Crystal & Case & Method & Remark & Result \\
\hline
MgO & Co_Mg defect, charge state +1 & r2SCAN & the ground state's spin is unsure & Bader charge of O (mean over 6 atoms 2.0 Å from the defect's centre) -1.49 e; Bader charge of Mg (mean over 9 atoms 3.0 Å from the defect's centre) 1.67 e; Bader charge of Mg (mean over 2 atoms 4.2 Å from the defect's centre) 1.67 e \\
hydroxyl-covered anatase TiO2(001) with a terminal OH density of 4.7 × 10¹⁴ cm⁻² & O atom (in C4H10AlO; bonded to C and Al; accepting an H bond from O) of the adsorbed product of the step O-H* + AlMe2(OiPr) → O-AlMe(OiPr)* + CH4, θ = 0.78 nm⁻² & r²SCAN on r²SCAN+rVV10 geometries & the real surface's full reconstruction is left out; the product may have lower forms & Bader charge of O (ground state) -1.34 e; Bader charge of O (with the core hole, counting its charge) -0.77 e; adsorbate's gain of Bader electrons with the core hole (which overstates the charge transfer) 0.17 \\
pristine (0001) facet of α-phase Al2O3 & surface O atom (bonded to 2 Al, and to Si of the adsorbate; 0.3 Å above the adsorbate-free surface's top heavy atom) beside intact adsorbed SiH3Cl, θ = 0.73 nm⁻² & r²SCAN on r²SCAN+rVV10 geometries & partly dissociated, with a bond stretched by over 18%; at best metastable, as a reacted form is lower; a bond of the surface opens & Bader charge of O (ground state) -1.67 e; Bader charge of O (with the core hole, counting its charge) -0.97 e \\
hydroxylated (-111) surface of monoclinic HfO2 with 2.3 terminal and 2.3 bridging OH groups per nm² & surface O atom (bonded to Hf, and to Si of the adsorbate; accepting an H bond from O; level with the adsorbate-free surface's top heavy atom) beside the adsorbed product of the step O-H* + SiH3(NSi2H6) → O-SiH3* + disilazane, θ = 0.76 nm⁻² & r²SCAN on r²SCAN+rVV10 geometries & the product may have lower forms & Bader charge of O (ground state) -1.46 e; Bader charge of O (with the core hole, counting its charge) -0.84 e \\
W(110)/a-Al2O3/W(110) stack with 6.2 extra O atoms per nm² & O atom (bonded to 2 Al at 1.77 to 1.87 Å and 1 W at 2.53 Å; bonded to the added W; 4.6 Å into the amorphous Al2O3 from the electrode's outer plane) at W on Al's site (2.4 Å into the amorphous Al2O3 from the electrode's outer plane) in a stack & r2SCAN & one small model of the interface; the stack has a lower, rebuilt form; includes a wider rearrangement of the stack & Bader charge of O (ground state) -1.63 e; gain of electrons on the atom with a core hole (in the bands within about 1 eV of the Fermi level) 0.00 \\
Si(111)-2×2 with adatoms plus rest atoms, clean & O atom (bonded to C, and to Si of the surface; accepting an H bond from O) of intact adsorbed acetylacetone (enol), θ = 0.65 nm⁻² & r²SCAN on r²SCAN+rVV10 geometries & the real surface's full reconstruction is left out; at best metastable, as a reacted form is lower & Bader charge of O (ground state) -1.40 e; Bader charge of O (with the core hole, counting its charge) -0.83 e; adsorbate's gain of Bader electrons with the core hole (which overstates the charge transfer) 0.30 \\
hydroxylated (010) surface of β-Ga2O3 with OH densities of 5.8 nm⁻² (terminal) and 5.8 nm⁻² (bridging) & surface O atom (bonded to H and Ga, and to Mg of the adsorbate; 0.2 Å below the adsorbate-free surface's top heavy atom; one of 2 alike) beside the adsorbed product of the step O-H* + MgCp2 → O-Mg(C5H5)* + CpH, θ = 0.73 nm⁻² & r²SCAN on r²SCAN+rVV10 geometries & the product may have lower forms & Bader charge of O (ground state) -1.39 e; Bader charge of O (with the core hole, counting its charge) -0.85 e \\
a-InGaZnO4 with OH coverage of 6.9 nm⁻² & surface O atom (bonded to Ga and In, and to Ta of the adsorbate; 0.4 Å below the adsorbate-free surface's top heavy atom) beside the adsorbed product of the step O-Ta(NMe2)4* + H2O → O-Ta(NMe2)3(OH)* + HNMe2 (earlier: Ta(NMe2)5 binds at O-H and loses NMe2 as HNMe2), θ = 0.86 nm⁻² & r²SCAN on r²SCAN+rVV10 geometries & one small patch, and a learned potential made the glass; the surface is metastable, as it has a lower form; the product may have lower forms & Bader charge of O (ground state) -1.27 e; Bader charge of O (with the core hole, counting its charge) -0.79 e \\
silanol-terminated SiO2 (α-cristobalite, (101) face) with 4.9 single ≡Si–OH sites per nm² & O atom (in GeH3O3; bonded to 2 O) of the adsorbed product of the step O-GeH3* + O3 → O-GeH2(OOOH)* (earlier: Ge2H6 binds at O-H and loses GeH3 as GeH4; GeH3 = germyl), θ = 0.61 nm⁻² & r²SCAN on r²SCAN+rVV10 geometries & the product may have lower forms & Bader charge of O (ground state) -0.05 e \\
clean wurtzite ZnO(10-10) & O atom (in C9H21O3Ti; bonded to C and Ti) of the adsorbed product of the step Ti(OiPr)4 → Ti(OiPr)3* + OiPr*, θ = 0.75 nm⁻² & r²SCAN on r²SCAN+rVV10 geometries & the product may have lower forms & Bader charge of O (ground state) -1.12 e; Bader charge of O (with the core hole, counting its charge) -0.69 e; adsorbate's gain of Bader electrons with the core hole (which overstates the charge transfer) 0.29 \\
pristine hexagonal La2O3(0001) & surface O atom (bonded to 4 La; 1.1 Å below the adsorbate-free surface's top heavy atom) beside reacted H2S (split into SH (on La) and H (on O)), θ = 0.83 nm⁻² & r²SCAN on r²SCAN+rVV10 geometries & other products may be lower & Bader charge of O (ground state) -1.34 e \\
clean Si0.5Ge0.5(100)-p(2×2) with buckled dimers & O atom (bonded to C, and to Si of the surface) of intact adsorbed HCOOH, θ = 0.82 nm⁻² & r²SCAN on r²SCAN+rVV10 geometries & one random arrangement of the alloy; less sure, as electrons probably drifted into a level that the hole pulls down & Bader charge of O (with the core hole, counting its charge) -0.81 e; adsorbate's gain of Bader electrons with the core hole (which overstates the charge transfer) 0.44 \\